tetragonal TaAg [P4/mmm]
functional: r2SCAN meta-GGA
elastic stiffness coefficient c13: 145.0 GPa
elastic stiffness coefficient c33: 214.4 GPa
elastic stiffness coefficient c44: 97.24 GPa
Poisson's ratio νH in the Hill approximation: 0.369
longitudinal wave speed cL in a polycrystal: 4.120 km/s
polycrystalline shear wave velocity: 1.880 km/s

CsInCdCl6 [P312]
functional: PBEsol+D3(BJ)
E_f: -1.47 eV/atom

orthorhombic C12H14Ru [P212121], pressure: 1.5 GPa
functional: HSE06+D3(BJ)
lowest optical phonon frequency at Γ (imaginary shown as negative): 38.09 cm^-1

orthorhombic Sc2Se3 [Fddd], (001) in-plane biaxial strain of -2%
functional: SG4
average volume per atom: 22.5 Å³ per atom

rhombohedral Ga2Al5Sb7 [R3m], (0001) in-plane biaxial strain of +1%
functional: vdW-DF2
computed electronic band gap: 0.31 eV

Pt2FeNi [Imm2]
functional: GGA-PBEsol
magnetization M: 1.09 Bohr magnetons per atom

orthorhombic Co2Se [Cmcm], same cell size and shape as Co2Te
functional: DFT-LDA
electronic DOS in a window of about ±0.2 eV centered on the Fermi energy: 0.915 states/eV per atom
near-EF spin polarization: 19.50 %
maximum local spin moment: 1.228 μ_B

Sc2TiInO6 [R3], at 4 GPa
functional: r2SCAN meta-GGA
a-axis lattice constant: 5.307 angstrom
lattice constant c: 14.20 angstrom
D_calc: 5.014 g/cm3
average nearest-neighbor distance: 2.041 angstrom
smallest first-neighbour distance of scandium: 2.057 angstrom
longest Sc bond length in the first coordination shell: 2.194 angstrom